Computed values

We ran sX-LDA on HgSr2AsSb (100) (space group Cmc2_1, orthorhombic) (6.9 Å film) and found that its ionization energy is 4.32 eV.
We ran DFT-r2SCAN on a film, in (100) orientation, of MoV2Nb8 (about 8 Å thick (on the ordered crystal's own axes), with Ta for the outermost V) and found that its work function is 3.80 eV.
We ran optB88-vdW on KICl2 (potassium dichloroiodate) (space group C2/c, monoclinic) and found that its computed widest gap near the Fermi level is 2.276 eV and its computed gap between filled and empty levels is 2.276 eV.
We ran PBEsol+SOC on Cu3Au2 (space group R-3m, rhombohedral) and found that its density of states within about 0.2 eV of the Fermi level is 0.315 states/eV per atom.
We ran r²SCAN+rVV10 on NiCs2Br5 (100) (space group I4mm, tetragonal) (18.8 Å film) and found that its ionization energy is 6.29 eV.
When NiAs-type scandium monotelluride (space group P6_3/mmc, hexagonal) is calculated with DFT-r2SCAN, the lattice constant a is 4.142 Å and the lattice constant c is 6.909 Å. Measurements on it find a = 4.12, c = 6.748 Å (NiAs type).
We ran DFT (LDA) on a 2D sheet of HfSn2SiO6 (space group R3, rhombohedral) (3 layers) (remark: doubtful) and found that its ionization energy is 4.80 eV.
When AsS (arsenic monosulfide) (space group C2/m, monoclinic) is calculated with DFT (LDA), the density of states within about 0.4 eV of the Fermi level is 0.139 states/eV per atom.